First-principles data

At the DFT-HSE06 level, hexagonal perovskite Ba3Cr2WO9 shows a theoretical least direct gap of 3.37 eV and a theoretical band gap with spin-orbit coupling of 3.21 eV.

At the r²SCAN+rVV10 level, monoclinic Tl2AlCr2Te6 in C2/m shows a states at the Fermi level of 0.32 per eV per atom.

At the r²SCAN+rVV10 level, monoclinic Li3YBr6 in C2/c shows a theoretical least direct gap of 4.63 eV.

At the r²SCAN+U level, orthorhombic Mg6NiFeO8 in Pmmm shows a distance to the next valence band of its spin of 0.84 eV.